Computed values

orthorhombic Co2ZrSnH6 (space group Amm2), moments aligned ferromagnetically by DFT (LDA) (remark: doubtful) => largest spin moment on one atom 0.000 μB
wurtzite ZnS (space group P63mc), -3.6% biaxial strain in the (11-20) plane, other dimensions held by revPBE (remark: doubtful) => mean in-plane stress, positive in tension -6.360 GPa
tetragonal ordered CdS0.5Se0.5 (space group P4/mmm), uniaxial strain ε = +1.6% along [001] by DFT-PBEsol => volume 21.3 Å³ per atom
cubic Cs2CuScI6 (space group Fm-3m) by DFT-PBE => lowest optical phonon at the zone centre (negative if imaginary) -39.94 cm⁻¹
MgAu2SnSe4 (space group C2/m) by PET-OMAD-S (machine-learned potential) => lowest optical phonon at the zone centre (negative if imaginary) 45.32 cm⁻¹
monoclinic Hf2SnPtS8 (space group P2/m), uniaxial strain ε = -1.6% along [100] by PBE+D3(BJ) => mean electron effective mass 0.47 electron masses
thortveitite-type Lu2Si2O7, at the lattice parameters of Sc2Si2O7 by DFT-PBEsol => mean electron effective mass 0.47 electron masses
monoclinic Ta2WPtSi4 (space group Pm) by DFT (LDA) => density of states within about 0.2 eV of the Fermi level 0.595 states/eV per atom
AuYO2 (space group P3m1), on the lattice of AuBiO2 by LAK => density of states within about 0.2 eV of the Fermi level 0.242 states/eV per atom, mean Fermi velocity 2.077 10⁵ m/s
tetragonal NbCo2Al (space group P4/mmm) by BLYP (remark: doubtful: it includes the strain energy of another functional's geometry) => formation energy -0.32 eV per atom
trigonal ordered HgS0.5Te0.5 (space group P3m1) by DFT-PBEsol => lattice constant a 4.381 Å, lattice constant c 7.204 Å, density 7.778 g/cm³, mean distance to the nearest neighbour 2.620 Å, shortest distance from Te to its first shell of neighbours 2.769 Å, longest distance from Te to its first shell of neighbours 2.813 Å
InGaAs2 (space group P3m1) by DFT-PBEsol => volume 26.0 Å³ per atom